{"compound": "Sc4FeCo3Rh4", "space_group": "P2/m", "method": "LDA", "magnetization M [μ_B/atom]": 0.29}
{"compound": "VSe (vanadium monoselenide)", "space_group": "P63/mmc", "system": "(11-20) facet, d_slab = 7.3 Å", "method": "PBE", "remark": "not the ground state", "magnetization M [μ_B/atom]": 1.31}
{"compound": "VPt3Se8", "space_group": "P-3m1", "method": "LDA", "magnetization M [μ_B/atom]": 0.13}
{"compound": "RbCuBr3", "space_group": "Pbcn", "method": "PBEsol", "remark": "not the ground state", "magnetization M [μ_B/atom]": 0.16}
{"compound": "Co (cobalt)", "system": "(111)-oriented film, with a thickness of about 8 Å", "method": "AM05", "magnetization M [μ_B/atom]": 1.65}
{"compound": "Ti3Co3SiGe2", "space_group": "P-6", "method": "LDA", "magnetization M [μ_B/atom]": 0.00}
{"compound": "MnFeP2", "space_group": "Pmn21", "method": "r2SCAN", "magnetization M [μ_B/atom]": 0.42}
{"compound": "SrCo2As2(101) surface", "space_group": "I4/mmm", "system": "d_slab = 3.7 Å", "method": "PBEsol", "magnetization M [μ_B/atom]": 0.38}
{"compound": "Ti2CrN3(001) surface", "space_group": "Immm", "system": "d_slab = 4.4 Å", "method": "r2SCAN", "magnetization M [μ_B/atom]": 0.42}
{"compound": "Mn2CoNiP2(100) surface", "space_group": "Pmn21", "system": "d_slab = 3.4 Å", "method": "PBEsol", "magnetization M [μ_B/atom]": 1.17}
{"compound": "CoAg2Cu(010) surface", "space_group": "C2/m", "system": "d_slab = 6.7 Å", "method": "PBEsol", "magnetization M [μ_B/atom]": 0.44}
{"compound": "MnPtS4", "space_group": "P2/m", "system": "nanosheet, 1L", "method": "r2SCAN", "magnetization M [μ_B/atom]": 0.50}
{"compound": "Mn3AlC", "space_group": "Pm-3m", "measured": "saturation moment per atom = 0.75 μB (cubic perovskite)", "method": "PBE", "magnetization M [μ_B/atom]": 0.77}
{"compound": "Mn9Ag2IrN3", "space_group": "P-3m1", "method": "r2SCAN", "magnetization M [μ_B/atom]": 2.17}
{"compound": "CoNi3B2(110) surface", "space_group": "Fmm2", "system": "d_slab = 3.6 Å", "method": "PBEsol", "magnetization M [μ_B/atom]": 0.26}
{"compound": "CoCu", "space_group": "C2/m", "method": "r2SCAN", "magnetization M [μ_B/atom]": 0.87}
{"compound": "Li6VBr7Cl", "space_group": "I4mm", "method": "rSCAN", "magnetization M [μ_B/atom]": 0.20}
{"compound": "PdNi2", "space_group": "P-3m1", "method": "PBE", "magnetization M [μ_B/atom]": 0.55}
{"compound": "Fe2CoNi(100) surface", "space_group": "I-4m2", "system": "d_slab = 5.3 Å", "method": "PBE", "magnetization M [μ_B/atom]": 2.04}
{"compound": "RuFe2Ni", "space_group": "P4/mmm", "method": "PBE", "magnetization M [μ_B/atom]": 1.70}
{"compound": "CaNiPI", "space_group": "R3m", "method": "LDA", "magnetization M [μ_B/atom]": 0.00}
{"compound": "CrMn2Se3", "space_group": "Immm", "method": "PBEsol", "magnetization M [μ_B/atom]": 2.12}
{"compound": "NiTiCl6", "space_group": "R3", "method": "PBE+D3(BJ)", "magnetization M [μ_B/atom]": 0.25}
{"compound": "MnPt3", "system": "(111)-oriented film, about 9 Å thick, with niobium in place of the outermost manganese", "method": "PBEsol", "magnetization M [μ_B/atom]": 0.56}
{"compound": "MnAu4(110) surface", "space_group": "I4/m", "system": "d_slab = 4.6 Å", "method": "LDA", "magnetization M [μ_B/atom]": 0.85}
{"compound": "NiPd2Co", "space_group": "P-6m2", "method": "WC", "magnetization M [μ_B/atom]": 0.82}
{"compound": "FeCo2", "space_group": "P-3m1", "method": "revPBE", "magnetization M [μ_B/atom]": 1.90}
{"compound": "PtNi2", "space_group": "Immm", "system": "(001) surface, 11.6 Å film", "method": "r2SCAN", "magnetization M [μ_B/atom]": 0.71}
{"compound": "Fe2Co(001) surface", "space_group": "Fmmm", "system": "d_slab = 18.1 Å", "method": "PBE", "magnetization M [μ_B/atom]": 2.32}
{"compound": "TiCrCl6", "space_group": "R3", "system": "nanosheet, 1L", "method": "rev-vdW-DF2", "magnetization M [μ_B/atom]": 0.50}
{"compound": "RuCo6(001) surface", "space_group": "C2/m", "system": "d_slab = 16.4 Å", "method": "PBEsol", "magnetization M [μ_B/atom]": 1.24}
{"compound": "CsErS4", "space_group": "P4/nbm", "method": "r2SCAN", "remark": "not the ground state", "magnetization M [μ_B/atom]": 0.50}